Crystal & Space group & System & Theory & Remark & Formation energy [eV] \\
\hline
ZrV$_2$O$_7$ (zirconium vanadium oxide) & Pa-3 & neutral vacant oxygen site (Va$_{O}$), Wyckoff position 24d at (0.06, 0.71, 0.41), in the O-rich limit & DFT (r2SCAN) & - & 4.94 \\
Co$_2$Si (cobalt silicide) & Pnma & neutral vacant silicon site (Va$_{Si}$), silicon chemical potential at its upper limit & DFT (r2SCAN) & - & 2.80 \\
Ni$_3$PdSi$_4$ (nickel palladium silicide) & P2$_1$/m & neutral vacant silicon site (Va$_{Si}$), 2e site (0.2, 0.25, 0.04), under Si-rich conditions & DFT (r2SCAN) & - & 1.19 \\
κ-Mo$_4$Zr$_9$O$_3$ & - & neutral vacant molybdenum site (Va$_{Mo}$), 2a site (0, 0, 0), Mo-rich conditions & DFT (r2SCAN) & - & 2.87 \\
Sr2BN2F & Pnma & neutral Sr vacancy, site 4c at 0.18 0.25 0.52, Sr-rich & DFT (r2SCAN) & - & 6.65 \\
tetragonal PtS & - & neutral vacant sulfur site (Va$_{S}$), sulfur chemical potential at its upper limit & DFT (r2SCAN) & - & 3.85 \\
BiTeO4 & C2 & neutral O vacancy, site 4c at 0.07 0.77 0.41, O-rich & DFT (r2SCAN) & - & 1.80 \\
Cr$_2$C (chromium carbide) & Pnnm & neutral vacant chromium site (Va$_{Cr}$), chromium chemical potential at its upper limit & DFT (r2SCAN) & - & 2.27 \\
γ-TiCu & P4/nmm & neutral Cu vacancy, Cu-rich & DFT (r2SCAN) & - & 1.34 \\
Fe2P-type Pt$_2$Ge & P-62m & neutral vacant platinum site (Va$_{Pt}$), Wyck. 3f, frac. coords [0.38, 0, 0], Pt-rich regime & DFT (r2SCAN) & Another defect let the crystal relax to a form that is 11 meV per atom lower, so the crystal is unstable at 0 K, and these numbers are for the undistorted form & 0.18 \\
La-Mg-Cu compound LaMgCu$_2$ & P6$_3$/mmc & neutral vacant copper site (Va$_{Cu}$), copper chemical potential at its upper limit & DFT (r2SCAN) & - & 0.48 \\
D022 TaAl3 & I4/mmm & neutral Ta vacancy, Ta-rich & DFT (r2SCAN) & - & 2.07 \\
La$_6$P$_2$Se$_3$S & C2/m & neutral vacant sulfur site (Va$_{S}$), sulfur chemical potential at its upper limit & r²SCAN+rVV10 & - & 5.61 \\
Ti$_2$Ge$_3$Si & Pmma & neutral vacant silicon site (Va$_{Si}$), silicon chemical potential at its upper limit & DFT (r2SCAN) & - & 0.39 \\
MgNb$_2$S$_4$ (magnesium niobium sulfide) & Pnnm & neutral vacant magnesium site (Va$_{Mg}$), magnesium chemical potential at its upper limit & DFT (r2SCAN) & - & 1.23 \\
CoCrO$_4$ (cobalt chromium oxide) & Cmcm & neutral vacant cobalt site (Va$_{Co}$), cobalt chemical potential at its upper limit & r²SCAN+U & - & 4.66 \\